Simulation summary

crystal & space group & functional & remark & formation energy [eV/atom] \\
\hline
Ga2AlIn2Sb5 & R3m & PET-OMat-S (machine-learned potential) & - & -0.1 \\
TiPd2Sn & P4/mmm & r²SCAN & - & -0.5 \\
ordered Mg$_{0.5}$Zn$_{0.5}$RhN & P4/mmm & HSE & - & 0.0 \\
CaTiIrIn & F$\bar{4}$3m & r²SCAN & - & -0.4 \\
Ti2Au & I4/mmm & r2SCAN+SOC & - & -0.4 \\
CuAlO2 & I-42d & RPA@r2SCAN & - & -2.2 \\
La$_{3}$CoAl$_{3}$Si$_{2}$ & P$\bar{6}$2m & r²SCAN & - & -0.6 \\
MgAg$_{2}$SiS$_{4}$ & I$\bar{4}$2m & SCAN+rVV10 & - & -0.8 \\
ScCu$_{4}$Ga & F$\bar{4}$3m & TM & - & -0.3 \\
Ga$_{2}$AlNP$_{2}$ & Imm2 & r²SCAN & - & -0.6 \\
V$_{3}$Ru & Cmcm & HSE & - & -0.4 \\
Ca$_{6}$PtAg & Amm2 & AM05 & doubtful: it includes the strain energy of another functional's geometry & -0.3 \\
TiV$_{3}$CN$_{3}$ & Pm$\bar{3}$m & DFT-LDA & - & -1.4 \\
In7AlN4P4 & P3m1 & r2SCAN+rVV10 & doubtful: it includes the strain energy of another functional's geometry & -0.1 \\
Ni$_{4}$MgSb & C2/m & MACE-MPA-0 (machine-learned potential) & doubtful & -0.1 \\
MgAgTe$_{2}$ & Amm2 & GGA-PBEsol & - & -0.4 \\
Hf$_{3}$Sb$_{2}$ & R$\bar{3}$m & DFT-LDA & - & -0.4 \\
HgAlGaSe$_{2}$ & C2/m & GGA-PBEsol & - & -0.4 \\
InSbGeSe$_{4}$ & R3m & LAK & doubtful: it includes the strain energy of another functional's geometry & -0.3 \\
BaMgCd & P-6m2 & SG4 & - & -0.2 \\
Ge3C & P-3m1 & PET-OMAD-S (machine-learned potential) & - & 0.5 \\
YAu$_{5}$ & P$\bar{6}$2m & OFR2 & - & -0.4 \\
AgInS$_{2}$ (AIS) & Pmn2$_{1}$ & HSE & doubtful: it includes the strain energy of another functional's geometry & -0.5 \\
TaRhRu$_{2}$ & I$\bar{4}$m2 & r²SCAN & - & -0.3 \\